Simulation summary

RuAs4 (P21/c), (010) surface, 10.2 Å film by r2SCAN => surface energy per unit area 1.29 J m-2
lead zirconate titanate 50/50 (Pb2ZrTiO6) (#107), neutral native Zr interstitial, 30-atom cell, from the pure elements by MACE-MPA-0 (machine-learned potential) => E_form 0.76 eV
NiSi2 (Fm-3m), (111) surface, 6.3 Å film by WC => near-Fermi-level density of states (DOS, window half-width ≈ 0.2 eV) 0.448 states/eV per atom
Cd2Zn6S6TeSe (#6) by PBEsol => directional harmonic mean hole mass ⟨1/m_h*⟩⁻¹ 0.303 m₀, ΔH_mix relative to CdZn3S3Se (R3m) and CdZn3S3Te (R3m) 0.969 meV per atom